Calculated properties

Formula, System, Functional, Remark, Result
diamond (carbon), "Be_{C}-V_{C} pair, charge +1, spin 1/2, about Cs symmetry, nucleus: C with 3 C at 1.51 to 1.53 Å and 1 Be at 1.95 Å, 2.67 Å from the atom with the most spin, mean of 2 alike", HSE06 hybrid DFT, may not be the lowest state of this charge, isotropic ¹³C hyperfine coupling constant 25.2 MHz; anisotropic ¹³C HFC A_aniso (A∥ = A_iso + 2A_aniso) 6.14 MHz; ∫(ρ↑ − ρ↓) dV over the atom's Voronoi cell 0.054 electrons; s-projected spin magnetization within the atom's PAW sphere 0.004 electrons; PAW-sphere p spin population of the atom 0.031 electrons
BH3(ads) → BH2(ads) + H(ads) on Mo(321) at a F precoverage of 10.8 nm⁻², simulation cell of 1.11 nm² in the surface plane, RPBE//rev-vdW-DF2, "not checked against measurements; the layer rearranges into a higher form than its reference, and a lower one may exist", "reaction energy E_rxn, non-interacting separate adsorbates -0.08 eV"
m-zirconia, "Pd_{Zr}, total spin moment of 1 μB in the -1 charge state and 0 μB in the -2 charge state, with a metastable structure in the -1 charge state", r2SCAN meta-GGA, such energies were too low in their lab check, "vertical transition energy for radiative electron capture, initial charge state -1 1.33 eV; optical ionization energy (vertical) for electron detrapping from charge -2 3.62 eV"
transition structure for formation of InH3 and SiH3Cl via gas-phase ligand exchange of InH2Cl with SiH4, via the spin-singlet route, ωB97X-D3(BJ), -, breaking In–Cl bond length 2.53 Å; In-Cl Mayer bond order (breaking bond) 0.45; breaking Si–H bond length 1.70 Å; Si-H Mayer bond order (breaking bond) 0.51; distance between the In and H atoms of the bond being made 1.86 Å; BO_Mayer(In–H) of the forming bond 0.42
"one F atom on free-standing monolayer h-BN, single B vacancy with 3 rim atoms replaced by O", -, rev-vdW-DF2 on r2SCAN+rVV10 geometries, barely checked against measurements, "binding energy at the most stable site (relative to the free atom, positive if bound) 2.16 eV; energy relative to ½ F2, at its deepest site -0.98 eV; deepest-site energy referenced to an adatom on the defect-free sheet -0.08 eV"
Si3Ge (P-4m2) with a substitutional Be concentration of 7.5×10²⁰/cm³ (6.25% of Ge lattice sites), "ordered alloy supercell, periodic charge-neutral doping, pristine r2SCAN lattice constants, SOC not included", HSE06 on r2SCAN geometries, this method missed its lab check, Drude optical mass parallel to c for the rigid valence bands of the undoped host with the same number of holes 0.374 m0; optical effective mass perpendicular to the c axis of the undoped host in the rigid-band approximation at the same hole concentration 0.375 m0
rhombohedral barium titanate, "W_{Ti}, atoms exchanged with reservoirs of the pure elements", rev-vdW-DF2 with HSE06 band edges, not checked against measurements, "defect formation energy with EF halfway between the VBM and CBM 1.22 eV; energetically most favorable charge state, Fermi level halfway between VBM and CBM 2 e"
amorphous In-Zn-O with In:Zn = 1:1, "Zn atom (bonded to 4 O; 2.87 Å from the defect) at an O vacancy with one H 4.6 Å away (charge -1; as H on metal; the missing O was bonded to 3 In and 1 Zn; the metals nearest to the vacant site are In at 1.7 Å, In at 2.3 Å, In at 2.5 Å, In at 2.5 Å and Zn at 3.5 Å)", HSE06 on r2SCAN geometries, "such values missed their lab check; a learned potential made the glass; it may ionize in a larger cell; metals trap two of the electrons, and in HSE06 such forms are almost never as stable as charge +1", electric quadrupole interaction constant C_Q(⁶⁷Zn) 29.4 MHz
F/AlN(0001) at θ = 0.75 F per surface Al, "Cl atom (bonded to Mo; one of 2 alike) of intact adsorbed MoO2Cl2, θ = 1.00 nm⁻²", r2SCAN ΔSCF on r2SCAN+rVV10 geometries, not checked against measurements; the slab has an unscreened polarization field; a bond of the surface opens, initial-state contribution to the Cl 2p3/2 core-level shift relative to Cl bonded to Mo in gas-phase MoO2Cl2 0.85 eV
reaction NH2OH + SiH(SiH3)2(OSiH3) → SiH(ONH2)(SiH3)(OSiH3) + SiH4 in aqueous solution, "un-ionized molecules at 1 M in pure water, without explicit solvation", DLPNO-CCSD(T)/CBS//B3LYP-D4 plus ωB97M-V/SMD solvation, checked against only a few measurements, ΔG_rxn at 25 °C -96.5 kJ mol⁻¹
"initially unpassivated silicon (111), 2×2 adatom model with rest atoms, after adsorbing 10.4 fluorine atoms per nm²", "removal of one surface atom as SiF3(g), lateral cell area of 1.53 nm²", rev-vdW-DF2//r2SCAN+rVV10, "not checked against measurements; a rebuilt layer, which a real surface needn't reach; an upper bound", "lowest-energy removal cost among the sites examined, any ligands taken off the surface 3.09 eV"
"HfCp2Me2 adsorbed on bare θ-TaN(0001), ending in Ta", "non-dissociative adsorption, θ = 1.12 nm⁻²", r2SCAN+rVV10, "partly dissociated, with a bond stretched by over 18%; the surface is metastable, as it has a lower form; at best metastable, as a reacted form is lower in r2SCAN+rVV10", shortest bond length between an H atom of the adsorbate and an Ta atom of the surface 1.94 Å; largest change in Hf-C bond length on adsorption 1.767 Å; largest change in C-H bond length on adsorption 0.115 Å